Calculations on Si3N4 (P63/m) (β-Si3N4-type structure, in compression along [2-1-10], other stresses relaxed) with DFT-r2SCAN (remark: the structure may change to another form before the highest stress) yield a deformation energy (18.5% compressive strain) of 333.9 meV atom⁻¹, a deformation energy (19% compressive strain) of 350.5 meV atom⁻¹, a deformation energy (20% compressive strain) of 384.2 meV atom⁻¹, a deformation energy (22% compressive strain) of 455.4 meV atom⁻¹, a deformation energy (24% compressive strain) of 531.3 meV atom⁻¹ and a deformation energy (25% compressive strain) of 571.0 meV atom⁻¹. With ωB97X-D3(BJ), we obtain for B(CH3)3 + SiH2 → CH3B(CH3)SiH2CH3 (insertion, gas phase) a B···C distance for the cleaved bond in the product of 3.28 Å, a product Mayer bond order for the broken boron–carbon bond of 0.00, a distance between the newly bonded B and Si atoms in the product of 2.03 Å, a Mayer bond order of the product's new boron–silicon bond of 0.97, a distance between the newly bonded Si and C atoms in the product of 1.88 Å and a Mayer bond order of the product's new silicon–carbon bond of 1.11. With DD-PBE0 on HSE06 geometries, we obtain for fluorine in an interstitial position next to substitutional zinc (F_{i}–Zn_{Si}) in elemental silicon (charge 0, spin 1/2, about Cs symmetry, nucleus: Si with 4 Si at 2.36 Å, 3.7 Å from the atom with the most spin, mean of 2 alike) a Voronoi spin population of the atom of 0.026 electrons. With r²SCAN on r²SCAN+rVV10 geometries, we obtain for a Zr atom (bonded to 4 Cl, and to O and Ru of the surface) of intact adsorbed ZrCl4 on Ru(0001) surface with a 1/4 ML p(2×2) oxygen adlayer in hcp hollow sites (adsorbed at a surface density of 0.99 × 10¹⁴ per cm²) an initial-state Bader charge of Zr (no core hole) of 2.31 e, a Bader charge of Zr with the core hole (hole charge included) of 2.02 e and a Bader electron gain ΔN of the adsorbate in response to core ionization (overestimates the transferred charge) of 1.09. With DFT-HSE06, we obtain for Te on O's site in α-quartz SiO2 (P3221) (in its lowest form at each charge) (remark: not checked against measurements) a charge-state +1 relaxation volume, Fermi level pinned to the valence band edge of 34.7 Å3 and a relaxation volume in charge state +1 with the Fermi level at the conduction band minimum of 51.5 Å3. With PBE0-D3(BJ)//ωB97X-D3(BJ), we obtain for gaseous In(OiPr)2 (name: diisopropoxoindium) (remark: not checked against measurements) a vertical ionization energy of 7.63 eV, a VEA of 1.75 eV, an adiabatic EA of 2.48 eV and an anion VDE of 2.88 eV. With ωB97M-V/SMD//B3LYP-D4, we obtain for Ge–H bond cleavage in the germanium cluster model GeH(GeH3)(OH)-H by OH⁻ in aqueous solution (explicit solvation by 3 further H2O, 1 mol dm⁻³ etchant, by an associative mechanism) (remark: this method missed its lab check) an electronic energy of the reactant complex relative to the isolated reactants of -44.6 kJ mol⁻¹, an electronic energy of the first saddle point (Ge–O bond making with H transfer) relative to the separated-reactant asymptote of -14.8 kJ mol⁻¹, a ΔE_elec of the first intermediate (adduct) vs. separated reactants of -38.2 kJ mol⁻¹, an electronic energy of the second transition state (Ge–H bond breaking) with respect to the isolated reactants of 39.5 kJ mol⁻¹, an electronic energy change from the isolated reactants to the second intermediate (bond cleaved, center bearing a new group) of 24.2 kJ mol⁻¹ and a third-step (H transfer) transition-state electronic energy relative to the reactants at infinite separation of 39.0 kJ mol⁻¹. Calculations on the gas-phase dissociation InCl3(NCMe) → InCl2(NCMe) + Cl (NCMe: acetonitrile) with ωB97M-V//ωB97X-D3(BJ) (remark: not checked against measurements) yield a BDE(0 K) of 4.00 eV.